DFT results

| Formula | Symmetry | System | Method | Remark | Result |
|---|---|---|---|---|---|
| hydroxylated α-Al2O3(0001) slab bearing 15.3 bridging OH per square nanometer of surface | - | band of the Mo-F stretch of F bonded to Mo (mixed with the bend of OH bonded to two Al; the lower in wavenumber of 2 such; one mode per cell) at the reacting site after the step O-H* + MoF6 → O-MoF5* + HF, 1.4 nm² per periodic cell | rev-vdW-DF2 | the product may have lower forms | average bond length for the stretching mode 1.905 Å |
| hydroxylated MgO(111) surface with 13.1 bridging OH groups per nm² | - | surface O atom (bonded to H, and to O of the adsorbate; donating an H bond to O; 1.4 Å above the adsorbate-free surface's top heavy atom) beside reacted atomic O (turned into HO2 (with OH from the slab, on Mg)), adsorbate coverage of 1.09 per nm² | r2SCAN ΔSCF on r2SCAN+rVV10 geometries | other products may be lower | initial-state O 1s chemical shift referenced to the substrate signal 3.70 eV |
| V_Si on the Ru/Si-terminated (110) surface of CsCl-type RuSi | - | unreconstructed | RPBE | not checked against measurements | effective formation energy with chemical potentials set by the stoichiometric bulk crystal at 300 °C 2.16 eV |
| α-AlF3(01-12) with one added AlF3 unit | - | ligand transfer F* + GaCl3 → Cl* + GaFCl2, which hands Cl to the added Al atom (originally bonded to 5 F), 1.92 nm² cell | transition-state theory on HSE06-D3(BJ)//r2SCAN+rVV10 | r2SCAN+rVV10 missed its lab check on barriers; a higher saddle may lie on the way; a lower path may exist; the barrier may be largely the molecule's release from another site; the products lie above the transition state | base-10 logarithm of the forward rate constant in s⁻¹ at 150 °C, with the adsorbed state as the initial state -10.0; base-10 logarithm of the forward rate constant in s⁻¹ at 250 °C, with the adsorbed state as the initial state -5.5; base-10 logarithm of the forward rate constant in s⁻¹ at 350 °C, with the adsorbed state as the initial state -2.4 |
| HF2⁻-induced cleavage in water of the Si-Cl bond of Si(OSiH3)2(OH)-Cl (a model cluster for SiO2 containing Cl residues) | - | 3 extra explicit H2O, [etchant] = 1 M, direct route, no adduct | r2SCAN-D4/SMD//B3LYP-D4 | this method missed its lab check; the change with temperature is unreliable | lg(k/s⁻¹) per bond from Eyring theory at 80 °C and c(etchant) = 1 mol/L 6.1 |
| dissociation of adsorbed NH3 into adsorbed NH2 and H on N(CH3)2-precovered Mo(110) (2.7 N(CH3)2 per nm²) | - | slab cell with a surface area of 1.12 nm² | harmonic transition-state theory on r2SCAN+rVV10//rev-vdW-DF2 | the same calculation in rev-vdW-DF2 missed its lab check on clean surfaces' barriers | 200 °C forward rate constant, log10(k/s⁻¹) 7.9; 300 °C forward rate constant, log10(k/s⁻¹) 8.7; 400 °C forward rate constant, log10(k/s⁻¹) 9.2; 300 °C reverse rate constant per site at unit coverages, log10(k/s⁻¹) -2.0 |
| Y-substituted rutile TiO2 with interstitial hydrogen (16-f.u. supercell, 1 Y_Ti, 1 H_i) | - | space group P1, lowest-energy configuration sampled, fully relaxed at zero pressure, a ≤ b in the parent rutile frame | PBEsol on r2SCAN+rVV10 geometries | not checked against measurements; the rutile cell can't hold a distortion that may lower it | average Born effective charge of Ti along the a axis 5.96 e; average Z*_bb(Ti) 6.04 e; average Born effective charge of Ti along the c axis 7.29 e; average Born effective charge of Y along the a axis 4.42 e; average Z*_bb(Y) 4.50 e; average Born effective charge of Y along the c axis 4.84 e |
| the gas-phase dissociative electron attachment e⁻ + SiMe(NMe2)2 → Si(NMe2)2 + CH3⁻ | - | - | CCSD(T)//ωB97X-D3(BJ) | not checked against measurements | 0 K thermochemical limit for the reaction 1.64 eV |
| anatase TiO2:Ga,Cl (1 Ga replacing Ti, 1 Cl replacing O, 16-formula-unit cell) | - | lowest-energy configuration found, relaxed to zero stress, space group P1, parent anatase axes with a ≤ b, single domain at 0 K and constant strain | r2SCAN+rVV10 with PBEsol's Born charges and ε∞ | this method missed its lab check; the cell is polar, so this may be a frozen ferroelectric's response | avg. static dielectric constant κ 44.5; static κ along the a axis 48.5; static relative permittivity along the b axis 58.2; static relative permittivity along the c axis 26.6 |
| CuAu-I ordered InGaAs2 | P-4m2, no. 115 | Ti atom occupying a Ga lattice site, In and Ga in alternate (001) planes (the real alloy is mostly random), charge +1, atom: In with 4 As at 2.62 to 2.67 Å, 4.2 Å from the defect | PBEsol ΔSCF on r2SCAN geometries | such values missed their lab check, which had only other elements; one k-point can split like atoms by about 0.3 eV | In 3d XPS chemical shift relative to the defect-free host 0.21 eV |
| exchange reaction NbF5(g) + Al(CH3)2Cl(g) → NbClF4(g) + Al(CH3)2F(g) | - | - | ωB97X-D3(BJ) | - | Nb–F interatomic distance for the bond that reacts in the first reactant 1.87 Å; BO_Mayer(Nb–F) of the reacting bond in reactant 1 0.93; Hirshfeld partial charge on the Nb atom of the first reactant 1.16 e; r(Al-Cl) for the reacting bond of reactant 2 2.11 Å; Mayer bond order of the second reactant's reacting aluminum–chlorine bond 1.14; Hirshfeld atomic charge q(Al) in the second reactant 0.58 e |
| aqueous cleavage of the Si-H bond of Si(SiH3)3-H (a cluster model of silicon) by HF with HCl | - | adduct-free direct pathway, 1 M etchant as a preformed complex, 3 added explicit waters | ωB97M-V/SMD//B3LYP-D4 | this method missed its lab check; the change with temperature is unreliable | Δ‡G at 80 °C (greatest increase from the reactants or any preceding local minimum) 105.9 kJ/mol; common logarithm of the transition-state theory (TST) rate per bond per second with 1 molar pre-associated etchant at 80 °C -2.8 |
| amorphous In-Ga-Zn oxide (In:Ga:Zn = 3:1:1) | - | O atom (neighbours In at 2.11 Å (which has 6 O), In at 2.13 Å (4 O), In at 2.26 Å (5 O); 2.68 Å from the defect) at an O vacancy (charge +1; the missing O was bonded to 3 In; nearest metals In at 2.1 Å, In at 2.1 Å, In at 2.1 Å, Ga at 3.5 Å and In at 3.8 Å) | LAK on r2SCAN geometries | a learned potential made the glass; this form is never the stable one in HSE06 | l = 0 component of the spin population in the atom's PAW augmentation sphere 0.009 electrons; p-orbital spin population in the atom's PAW sphere 0.079 electrons |
| GaAs(110), with one OH on each top Ga and one H on each top As | - | etch step *Ga + *AsH + HF(g) + HF(g) → *Ga-F + *AsH-H + HF(g) (HF splitting its H-F bond over Ga and AsH, with a second HF as the proton's relay), 1.35 nm² slab cell | RPBE//r2SCAN+rVV10 | not checked against measurements; a better way to the gas may need less; the surface is metastable, as it has a lower form | desorption energy of the volatile product 0.13 eV |
| bare m-HfO2(-111) surface | - | surface O atom (bonded to 3 Hf, and to Si of the adsorbate; 0.2 Å below the adsorbate-free surface's top heavy atom) beside reacted Si2Cl6 (split into Cl4Si2 (on Hf and O) and 2 × Cl (on Hf)), adsorbate coverage of 0.76 per nm² | HSE06 ΔSCF on r2SCAN+rVV10 geometries | its lab check passed, but had no case like this; other products may be lower | O 1s core-level binding energy (CLBE, from the surface's pre-adsorption vacuum level, aligned to one measured peak) 537.38 eV; E_B(O 1s) − E_B(substrate O 1s) 1.90 eV |
| SiF2CH3* dissociation to SiFCH3* + F* at the (0001) surface of ruthenium | - | - | harmonic transition-state theory on optB88-vdW//rev-vdW-DF2 | the same calculation in rev-vdW-DF2 missed its lab check on barriers | 200 °C forward rate constant, log10(k/s⁻¹) 2.4; 300 °C forward rate constant, log10(k/s⁻¹) 4.3; 400 °C forward rate constant, log10(k/s⁻¹) 5.6; 300 °C reverse rate constant per site at unit coverages, log10(k/s⁻¹) 10.0 |
| Mn substituting for Ru at the Σ3 (112)[1-10] symmetric tilt grain boundary in RuAl with the CsCl structure | - | one segregated atom for every 0.87 nm² of boundary | GGA-PBEsol | not checked against measurements | Rice-Wang change in cleavage work per impurity atom (negative when embrittling), impurity at its minimum-energy site on either cleaved surface -0.78 eV |
| gaseous In(SiCl3)Cl2 | - | name: dichloro(trichlorosilyl)indium | PBE0-D3(BJ)//ωB97X-D3(BJ) | not checked against measurements | IP_vert 10.11 eV; adiabatic IP 9.43 eV; vertical electron affinity (VEA) 1.15 eV; EA_ad 2.41 eV; anion VDE 3.39 eV |
| bixbyite In2O3 | - | Au atom occupying an In lattice site, lowest-energy configuration for each charge state | HSE06 | not checked against measurements | shift of the defect formation energy on -1.5% hydrostatic volume change, q = +2, Fermi level pinned at the valence band maximum -36 meV; shift of the defect formation energy on +1.5% hydrostatic volume change, q = +2, Fermi level pinned at the valence band maximum 32 meV; strain-induced change in formation energy of the defect in charge state +2 with the Fermi level at the valence band maximum, most favourable orientation, (001) biaxial strain of -2% 20 meV; strain-induced change in formation energy of the defect in charge state +2 with the Fermi level at the valence band maximum, most favourable orientation, (001) biaxial strain of +2% 102 meV; change in defect formation energy at -1% strain under uniaxial stress along [110] for charge state +2, most favorable orientation, Fermi level at the VBM -13 meV; change in defect formation energy at +1% strain under uniaxial stress along [110] for charge state +2, most favorable orientation, Fermi level at the VBM -4 meV |
| Sb on Mo's site in free-standing monolayer 2H-MoS2 | - | - | HSE06 | such sites, shapes and spins missed their lab check | minimum Sb–S distance for defect charge +1 2.48 Å; q_Bader(Sb), charge state +1 1.63 e; net spin magnetic moment (q = 0) 1 μB; minimum Sb–S distance for defect charge 0 2.47 Å; q_Bader(Sb), charge state 0 1.64 e; net spin magnetic moment (q = -1) 0.0 μB |
| polar orthorhombic (Pca21) Hf0.5Zr0.5O2 with Sn on 12.5% of the cation sites | - | stress-free, one quasi-random Hf14Zr14Sn4O64 cell, uniform polarization reversal with oxygen crossing the cation planes, through Pbcm | HSE06 on r2SCAN+rVV10 geometries | - | calculated VBM–CBM gap (at the transition state) 5.33 eV |
| antipolar o-HfO2 (Pbca) with Te substituted at 3.12% of the cation sites | - | stress-free, Hf31TeO64 SQS supercell, one configuration | LDA | not checked against measurements | shortest cell edge in the pseudocubic setting 4.958 Å; intermediate-length cell edge in the pseudocubic setting 5.011 Å; largest of the three pseudocubic cell lengths 5.184 Å |
| a single Ir adatom at an A step (with a square microfacet), with Ag in every second site of its edge, of Ir(111) | - | - | r2SCAN+rVV10 | this method missed its lab check on metal adatoms; the added element's arrangement is assumed; one such structure, met by chance | free-atom-referenced adsorption energy once the atom has entered or restructured the surface -8.017 eV |
| second transition state in the aqueous cleavage of the B-N bond of B(OH)2-NHBH2 (a cluster model of boron nitride) by HF2⁻ | - | 3 further explicit waters, etchant at 1 mol/L, associative path; at this point: H transfer | ωB97M-V/SMD//B3LYP-D4 | - | bond order (Wiberg) of the B–N linkage to the departing fragment 0.65; IAO partial charge of the central B 0.93 e; charge of the departing N atom in the intrinsic atomic orbital basis -0.83 e |